Simulation summary

According to PBEsol on HSE06 geometries, C on O's site in alpha-Al2O3 (R-3c) (charge 0, spin 1, about C2 symmetry) has a net spin on all the Al atoms of 0.21 electrons, a net spin on all the C atoms of 1.35 electrons and a net spin on all the O atoms of 0.44 electrons. At the DD-PBE0 on HSE06 geometries level, Al on the N site in wurtzite AlN (q = +1, S = 3/2, approximately C_3v symmetry) shows a net spin on all the Al atoms of 2.17 electrons and a net spin on all the N atoms of 0.83 electrons.